Simulation summary

According to SevenNet-l3i5 (machine-learned potential), rhombohedral YAgOSe (R-3m, no. 166) has an elastic stiffness coefficient c44 of 40.54 GPa, a Poisson's ratio (Voigt–Reuss–Hill average) of 0.343, a longitudinal acoustic velocity (polycrystalline average) of 4.394 km/s, an aggregate shear-wave velocity V_S of 2.149 km/s and a θ_D from elastic constants of 268.6 K. According to MEAM (force field), tetragonal Co6Pd (I4/mmm, no. 139) has an elastic stiffness coefficient c44 of 117.6 GPa, a Poisson's ratio (Voigt–Reuss–Hill average) of 0.298, a longitudinal acoustic velocity (polycrystalline average) of 6.061 km/s, an aggregate shear-wave velocity V_S of 3.252 km/s and a θ_D from elastic constants of 477.0 K.